Calculated properties

At the PBEsol level, Nb4CrMoB4 (space group P4/m, no. 83) shows a theoretical density of 8.058 g cm⁻³, a mean nearest-neighbor separation of 2.185 Å, a length of lattice vector a of 5.985 Å, a unit-cell edge length c of 3.238 Å and a mean distance between the molybdenum site and the 12 closest atoms of 2.647 Å.
At the rev-vdW-DF2 level, FeCuSi (space group P63/mmc) (remark: not the ground state) shows a cell volume per atom of 11.4 Å³/atom.
At the HSE06 level, Ca4Mg4Si3Ge (space group I4mm, no. 107) (+1% (001) biaxial strain) shows a cell volume per atom of 23.8 Å³/atom.
At the rVV10 level, DyIBr (space group P21/m, no. 11) (at the lattice parameters of LaIBr) shows a magnetization M of 1.43 μB/atom.